Calculated properties

- monoclinic Sr2La3PaN6 in C2/m, No. 12: r2SCAN with spin–orbit coupling r2SCAN gap with SOC 0.82 eV
- ScHf6Zr in Amm2: r²SCAN Drude plasma frequency 3.59 eV, √⟨v_F²⟩ 4.32 ×10⁵ m/s, bulk resistivity × electron mean free path 17.0 ×10⁻¹⁶ Ω m², minimum plasma frequency 3.43 eV, largest intraband plasma frequency 3.68 eV, ρλ along the most favorable axis 16.8 ×10⁻¹⁶ Ω m²
- monoclinic K2SmHoTe4 in P2/m, No. 10: r2SCAN+rVV10 CBM effective mass 0.51 mₑ
- tetragonal Ca2Ni3CuAs4 in P-4m2, No. 115: r²SCAN 3d-projected electron count per Ni site in the occupied bands 8.9, mean energy of the filled nickel 3d states measured from the Fermi level -2.05 eV, 3d-projected electron count per Cu site in the occupied bands 9.7, mean energy of the filled copper 3d states measured from the Fermi level -3.29 eV, 4s-projected electron count per As site in the occupied bands 1.7, mean energy of the filled arsenic 4s states measured from the Fermi level -11.60 eV
- NbNiRh in Amm2: r²SCAN closest Nb–Ni contact distance 2.58 Å, closest Nb–Rh contact distance 2.60 Å
- monoclinic CeSnBr6 in C2/m, No. 12: r2SCAN+rVV10 closest Ce–Br contact distance 2.77 Å, closest Sn–Br contact distance 2.91 Å
- troilite iron(II) sulfide: r²SCAN ab-plane effective electron mass 5.0 mₑ, conduction-band effective mass along c 28 mₑ
- trigonal BaMgPd2Zn2 in P-3m1, No. 164: r²SCAN interband part of Im ε(ω) at a photon energy of 0.5 eV 50, interband part of Im ε(ω) at a photon energy of 0.75 eV 37, interband part of Im ε(ω) at a photon energy of 1 eV 29, interband part of Im ε(ω) at a photon energy of 1.25 eV 21, interband part of Im ε(ω) at a photon energy of 1.5 eV 18, interband part of Im ε(ω) at a photon energy of 2 eV 10